At the rVV10 level, a two-dimensional crystal of RuAg₂Br₆ (space group R3̄) (1 ML) shows a net magnetic moment μ of 0.22 μB per atom. At the HSE06 level, a (110) film of PdNi4 (about 9 Å thick ({100} on the underlying cubic axes)) (remark: doubtful: the run may have ended in a false, metastable or unconverged electronic or spin state) shows a net magnetic moment μ of 0.81 μB per atom. According to r2SCAN, the (100) surface plane of Pt₄Co₂Fe₃ (space group C2/m) (7.9 Å thin film) has a net magnetic moment μ of 1.66 μB per atom. According to rev-vdW-DF2, the (110) surface of CoPt2Ni (space group Pmm2) (8.6 Å film) has a net magnetic moment μ of 0.85 μB per atom. According to PBEsol, Sc4V3FeO12 (space group P-1) has a net magnetic moment μ of 0.25 μB per atom. At the r2SCAN level, the (110) surface plane of L10 NiFe (space group P4/mmm) (3.5 Å thin film) shows a net magnetic moment μ of 1.87 μB per atom. At the PBEsol level, Co₂YP₂ (space group P4/nmm) shows a net magnetic moment μ of 0.07 μB per atom. At the PBEsol level, the (100) surface plane of Ni₂Ge₃O₈ (space group C2/m) (14.1 Å thin film) shows a net magnetic moment μ of 0.31 μB per atom. According to HSE06, the (110) surface plane of Sn₆Au₂Mn (space group Immm) (11.1 Å thin film) has a net magnetic moment μ of 0.43 μB per atom. At the HSE06 level, the (100) surface plane of NiVBaP₂ (space group I4̄m2) (3.9 Å thin film) shows a net magnetic moment μ of 0.20 μB per atom. According to HSE12s, the (11-20) surface of MnSb2O6 (space group P-31m) (7.8 Å film) has a net magnetic moment μ of 0.56 μB per atom. According to PBEsol, SnGa₅Fe₁₀ (space group Immm) has a net magnetic moment μ of 1.20 μB per atom. At the PBEsol level, the (110) surface plane of Cu₂PtFe (space group P4mm) (5.7 Å thin film) shows a net magnetic moment μ of 0.81 μB per atom. At the r2SCAN level, the (0001) surface plane of Ni₃Rh (space group P6₃/mmc) (6.1 Å thin film) shows a net magnetic moment μ of 0.88 μB per atom. According to LDA, a thin (112̄0)-oriented layer of AlCoIr₂ (≈8-Å-thick layer) has a net magnetic moment μ of 0.27 μB per atom. At the HSE06 level, the (11-20) surface of CoCu2 (space group P-6m2) (4.9 Å film) shows a net magnetic moment μ of 0.67 μB per atom. According to r2SCAN, Fe₆Pd (space group C2/m) has a net magnetic moment μ of 2.41 μB per atom. At the optB88-vdW level, the (001) surface plane of NiCo₃ (space group Pmmn) (12.8 Å thin film) shows a net magnetic moment μ of 1.40 μB per atom. According to r2SCAN, the (101) surface plane of AuPt₅V₄ (space group P4/mmm) (10.7 Å thin film) (remark: doubtful) has a net magnetic moment μ of 0.29 μB per atom. At the r2SCAN level, KCrOsO6 (space group P312) (remark: not the ground state) shows a net magnetic moment μ of 0.33 μB per atom. According to HSE06, a (001) film of Co2Ni (about 10 Å thick ({100} on the underlying cubic axes), with Ru for the outermost Co) has a net magnetic moment μ of 1.61 μB per atom. At the PBEsol level, the (10-10) surface of BaCrS3 (space group P63/mmc) (11.4 Å film) shows a net magnetic moment μ of 0.36 μB per atom. At the HSE06 level, the (010) surface plane of Al₃Ag₃Co₂ (space group Cm) (5.7 Å thin film) shows a net magnetic moment μ of 0.42 μB per atom. According to HSE12s, the (101̄0) surface plane of Ni₅Pd (space group P6̄2m) (3.8 Å thin film) has a net magnetic moment μ of 0.87 μB per atom. According to r2SCAN, the (010) surface plane of Al₂Fe₃ (space group Fdd2) (9.2 Å thin film) has a net magnetic moment μ of 1.42 μB per atom. According to HSE06, the (001) surface plane of trirutile V₂WO₆ (12.9 Å thin film) has a net magnetic moment μ of 0.44 μB per atom. According to HSE12s, the (110) surface plane of Zn₄Cr (space group I4/m) (8.4 Å thin film) has a net magnetic moment μ of 0.77 μB per atom. At the HSE06 level, a thin (110)-oriented layer of CoRuY₂ (about 7 Å thick, with platinum in place of the outermost cobalt) shows a net magnetic moment μ of 0.21 μB per atom. At the LDA level, a thin (001)-oriented layer of PtCo (about 7 Å thick, with rhodium in place of the outermost platinum) (remark: doubtful) shows a net magnetic moment μ of 1.16 μB per atom. At the PBEsol level, U2Rh2In (space group P4/mbm) shows a net magnetic moment μ of 0.51 μB per atom. At the PBEsol level, the (100) surface plane of Fe₂CaSiP (space group I4mm) (7.7 Å thin film) shows a net magnetic moment μ of 0.31 μB per atom. According to WC, the (110) surface plane of ZnPt₂Fe (space group P4/mmm) (7.8 Å thin film) has a net magnetic moment μ of 0.86 μB per atom.